DFT results

DFT-PBE gives a (100)-oriented surface of BaIn₄ [I4/mmm] (9.9 Å film) a work function of 3.78 eV.
DFT (LDA) gives a sheet of GeBiSbTe₄ [R3m] (2 layers) (remark: doubtful) a work function of 5.38 eV.
vdW-DF2 gives a (112̄0)-oriented surface of HfTaN₂ [P6̄m2] (4.6 Å film) a work function of 3.74 eV.
WC gives a (112̄0)-oriented surface of δ-tungsten mononitride (14.4 Å film) a work function of 4.57 eV. As measured, WN (phase not stated) has a work function of 5 eV.